Calculations on Au substituting for Pt (next to 8 Ag and 4 Pt) in Pt5Ag6 (Cm) (1 in 15) with SG4 yield an average DOS within approximately ±0.4 eV of the Fermi level of 0.546 states/eV per atom.

Calculations on TiSn3SAsSe6 (Pm, #6) (middle pair) with LDA yield an average DOS within approximately ±0.4 eV of the Fermi level of 0.290 states/eV per atom.

With r2SCAN, we obtain for a neutral P-on-Sb antisite in InAlPSb (P3m1) (36-atom cell) an average DOS within approximately ±0.4 eV of the Fermi level of 0.045 states/eV per atom.

Calculations on Ga substituting for Ni in NiSi (Pmmn) (1 in 16) with PBEsol yield an average DOS within approximately ±0.4 eV of the Fermi level of 0.353 states/eV per atom.

Calculations on Ga incorporated on the Al sublattice (8-fold site) in Y3Ru2Al9 (Immm, #71) (1 in 18) with LDA yield an average DOS within approximately ±0.4 eV of the Fermi level of 0.420 states/eV per atom.

Calculations on Al incorporated on the Si sublattice in Mg3Si2 (P4/mbm, #127) (1 in 16) with r2SCAN yield an average DOS within approximately ±0.4 eV of the Fermi level of 0.252 states/eV per atom.

Calculations on a neutral Si-site vacancy (7-fold site) in Y3GaSi3 (Imm2, #44) (35-atom cell) with r²SCAN+SOC yield an average DOS within approximately ±0.4 eV of the Fermi level of 0.511 states/eV per atom.

With PBEsol, we obtain for Co5NiCu10 (Amm2, #38) an average DOS within approximately ±0.4 eV of the Fermi level of 0.984 states/eV per atom, a spin polarization near E_F of -63.75 %, a maximum site-projected spin moment of 1.601 Bohr magnetons and a mixing enthalpy with respect to Fmmm Ni3Cu5 and Fmmm Co3Cu5 of 9.767 meV per atom.

Calculations on MgCr6P4 (P-6m2, #187) with HSE06 yield an average DOS within approximately ±0.4 eV of the Fermi level of 0.331 states/eV per atom, a spin polarization near E_F of -2.60 % and a maximum site-projected spin moment of 1.879 Bohr magnetons.

With PBEsol, we obtain for a neutral Ta-site vacancy in Zr4TaN4 (I4/m, #87) (36-atom cell) an average DOS within approximately ±0.4 eV of the Fermi level of 0.322 states/eV per atom.

Calculations on CoIrPd6Zn8 (I4/mmm) with PBEsol yield an average DOS within approximately ±0.4 eV of the Fermi level of 0.396 states/eV per atom.

Calculations on a neutral Al-site vacancy (site 3 of 3) in Mn2Al3Si2 (Cm, #8) (35-atom cell) with PBEsol yield an average DOS within approximately ±0.4 eV of the Fermi level of 0.614 states/eV per atom, a spin polarization near E_F of -21.61 %, a M_tot per cell of 3.371 Bohr magnetons and a maximum site-projected spin moment of 1.063 Bohr magnetons.